Calculated properties

Task: estimate the DFT-PBEsol result for GaAlNAs in P3m1.
Answer: DOS near E$_{F}$ (about ±0.2 eV) 0.139 states/eV per atom

Q: What does DFT (r2SCAN) give for the (10$\bar{1}$0) surface plane of breithauptite (NiSb) in P6$_{3}$/mmc (slab thickness = 10.2 Å)?
A: The DOS near E$_{F}$ (about ±0.2 eV) is 0.603 states/eV per atom.

Task: estimate the DFT-PBEsol result for the (110) surface plane of CsCl-type HfRu (slab thickness = 6.8 Å).
Answer: DOS near E$_{F}$ (about ±0.2 eV) 0.641 states/eV per atom

Task: estimate the DFT-PBE result for the (100) surface plane of FeCoB$_{2}$ in Pmn2$_{1}$ (slab thickness = 4.5 Å).
Answer: DOS near E$_{F}$ (about ±0.2 eV) 0.633 states/eV per atom, spin polarisation of the electronic states near the Fermi level -31.33 % and largest local magnetic moment (spin contribution) 1.863 Bohr magnetons

Task: estimate the DFT-PBEsol result for an atomically thin sheet of ZrTe$_{2}$ in P$\bar{3}$m1 (N = 4 layers).
Answer: DOS near E$_{F}$ (about ±0.2 eV) 0.344 states/eV per atom

Q: What does DFT-PBE give for the (110) surface of Heusler TiCo2Sn in Fm-3m (8.5 Å film)?
A: The DOS near E$_{F}$ (about ±0.2 eV) is 0.764 states/eV per atom, the spin polarisation of the electronic states near the Fermi level is 6.59 % and the largest local magnetic moment (spin contribution) is 0.690 Bohr magnetons.

Q: What does rev-vdW-DF2 give for the (001) surface plane of ordered TiGe$_{0.5}$Si$_{1.5}$ in P2/c (slab thickness = 6.4 Å)?
A: The DOS near E$_{F}$ (about ±0.2 eV) is 0.803 states/eV per atom.

Q: What does DFT-PBE give for PdNiSi$_{2}$ in P2$_{1}$?
A: The DOS near E$_{F}$ (about ±0.2 eV) is 0.312 states/eV per atom.

Task: estimate the r²SCAN+D3(BJ) result for MoPI in P63mc.
Answer: DOS near E$_{F}$ (about ±0.2 eV) 0.293 states/eV per atom

Q: What does DFT-PBE give for the (010) surface of HfZrTiN3 in Imm2 (6.7 Å film)?
A: The DOS near E$_{F}$ (about ±0.2 eV) is 0.333 states/eV per atom.

Q: What does DFT-PBEsol give for the (10$\bar{1}$0) surface plane of MoN in P6$_{3}$/mmc (slab thickness = 7.4 Å)?
A: The DOS near E$_{F}$ (about ±0.2 eV) is 0.607 states/eV per atom.

Q: What does DFT-PBEsol give for the (110) surface of MnCuZn2 in P4/mmm (7.7 Å film)?
A: The DOS near E$_{F}$ (about ±0.2 eV) is 0.620 states/eV per atom, the spin polarisation of the electronic states near the Fermi level is -34.13 % and the largest local magnetic moment (spin contribution) is 3.609 Bohr magnetons.

Task: estimate the DFT-PBEsol result for KNi$_{2}$Se$_{2}$ in I4/mmm.
Answer: DOS near E$_{F}$ (about ±0.2 eV) 1.067 states/eV per atom

Task: estimate the DFT (LDA) result for the (110) surface plane of PtPdNi$_{2}$ in Pmmm (slab thickness = 4.3 Å).
Answer: DOS near E$_{F}$ (about ±0.2 eV) 2.010 states/eV per atom, spin polarisation of the electronic states near the Fermi level -64.51 % and largest local magnetic moment (spin contribution) 0.796 Bohr magnetons

Q: What does DFT-PBEsol give for K in Im-3m?
A: The DOS near E$_{F}$ (about ±0.2 eV) is 0.751 states/eV per atom and the average Fermi velocity is 8.254 10⁵ m/s.

Task: estimate the PW91 result for CoPtSi2 in Pmc21.
Answer: DOS near E$_{F}$ (about ±0.2 eV) 0.226 states/eV per atom

Task: estimate the DFT (r2SCAN) result for the (001) surface of SrSnP in P4/nmm (8.9 Å film).
Answer: DOS near E$_{F}$ (about ±0.2 eV) 0.480 states/eV per atom

Q: What does optB88-vdW give for the (110) surface plane of bcc Fe in Im$\bar{3}$m (slab thickness = 4.0 Å)?
A: The DOS near E$_{F}$ (about ±0.2 eV) is 1.181 states/eV per atom, the spin polarisation of the electronic states near the Fermi level is -56.86 % and the largest local magnetic moment (spin contribution) is 2.644 Bohr magnetons.

Q: What does optB88-vdW give for the (100) surface plane of Ti$_{2}$V$_{2}$CN in C2/m (slab thickness = 10.2 Å)?
A: The DOS near E$_{F}$ (about ±0.2 eV) is 0.768 states/eV per atom, the spin polarisation of the electronic states near the Fermi level is 6.82 % and the largest local magnetic moment (spin contribution) is 1.083 Bohr magnetons.

Q: What does DFT-PBEsol give for a thin film exposing the (010) face of ordered Ni$_{2}$Ge$_{0.5}$Si$_{0.5}$ (film thickness ~10 Å, plane indexed on the ordered lattice, Pt replacing the outermost Ge atoms)?
A: The DOS near E$_{F}$ (about ±0.2 eV) is 0.736 states/eV per atom.

Q: What does DFT (r2SCAN) give for the (010) surface plane of PtNiSi$_{2}$ in Pmc2$_{1}$ (slab thickness = 5.8 Å)?
A: The DOS near E$_{F}$ (about ±0.2 eV) is 0.609 states/eV per atom.

Task: estimate the DFT (r2SCAN) result for B2 YIr in Pm-3m (remark: doubtful).
Answer: DOS near E$_{F}$ (about ±0.2 eV) 0.212 states/eV per atom and average Fermi velocity 2.303 10⁵ m/s

Q: What does DFT (r2SCAN) give for the (100) surface plane of ordered TiSe$_{0.5}$S$_{0.5}$ in Imm2 (slab thickness = 10.0 Å)?
A: The DOS near E$_{F}$ (about ±0.2 eV) is 0.546 states/eV per atom.

Q: What does WC give for a (001) film of Ag (about 8 Å thick, with Pd for the outermost Ag) (remark: doubtful)?
A: The DOS near E$_{F}$ (about ±0.2 eV) is 0.550 states/eV per atom.